Computed values

LaCuI (C2/m, no. 12), orbitals: Cu I La | r²SCAN+rVV10 | share of La f in the states at a free layer's Fermi level 8 %